Compound, Symmetry, Case, Theory, Result
K2PdTe2, Immm, -, r2SCAN+rVV10, D_calc 4.58 g cm⁻³; formation energy with respect to competing phases -32 meV/atom; cohesive energy of the solid 3.19 eV per atom
Be2TeO5, C2/c, (001)-oriented surface, r²SCAN, specific surface energy 0.9 J m⁻²
Zr2SbN2, P-3m1, -, r²SCAN, magnetic moment per atom 0.0 μB per atom
HgVO3, P-1, -, r2SCAN+rVV10, D_calc 7.26 g cm⁻³; formation energy with respect to competing phases 43 meV/atom; cohesive energy of the solid 4.71 eV per atom
Mg3Mn2Ti5N10, Cm, -, r²SCAN, cohesive energy of the solid 5.59 eV per atom; D(E_F) 0.203 per eV per atom
TiGeO4, I-4m2, oxygen monovacancy, the study of a defect in HSE06 (with r2SCAN's lattice and size correction), depth of the defect donor level from the conduction band edge (HSE06 hybrid functional) 0.53 eV; energy distance from the anion vacancy's deepest charge transition level to the closer band edge with the HSE06 hybrid functional 0.53 eV
Ti3CBi, Cmcm, (010)-oriented surface, r2SCAN+rVV10, work function 4.3 eV
Ni7Pt4Te, Immm, -, r²SCAN, cell volume per atom 14 Å³/atom